Computed values

Formula	Space group	Theory	Spin splitting at the bottom of the conduction band with the r2SCAN meta-GGA [meV]	r2SCAN k-linear spin-splitting coefficient at the CBM [eV Å]	Rashba character of the spin texture around the conduction band minimum in r²SCAN [%]	r²SCAN single-axis weight of the spin polarisation at the bottom of the conduction band [%]	Overall proportion of CBM spin polarization along one axis from r2SCAN [%]	Valley splitting Δv of the valence band edge at the r²SCAN level [meV]
InGa3Sb3As	Pmn21	r2SCAN with spin-orbit coupling	0.000	0.39	41	99	99	0.000
Ag15BiAl16Te8S24	P1	r2SCAN with spin-orbit coupling	6	0.30	88	82	82	0.000